Simulation summary

Q: What does WC give for purple plague (Al₂Au) (space group Fm3̄m, No. 225)?
A: The electronic DOS in a window of about ±0.2 eV centered on the Fermi energy is 0.301 states/eV per atom and the average Fermi velocity is 11.05 10⁵ m/s.

Q: What does PBE+D3(BJ) give for AlBi₂Pd₃I₂ (space group I4̄m2, No. 119) (at 1.5 GPa)?
A: The electronic DOS in a window of about ±0.2 eV centered on the Fermi energy is 0.367 states/eV per atom.

Q: What does rev-vdW-DF2 give for MoW₂Si₆ (space group C2/m, No. 12) (uniaxial strain ε = -0.75% along [100])?
A: The electronic DOS in a window of about ±0.2 eV centered on the Fermi energy is 0.083 states/eV per atom.

Task: estimate the PBEsol result for a sheet of WTaS₄ (+3% in-plane biaxial strain).
Answer: electronic DOS in a window of about ±0.2 eV centered on the Fermi energy 0.367 states/eV per atom, strain energy 28.09 meV per atom and mean in-plane 2D stress (positive = tensile) 4.637 N/m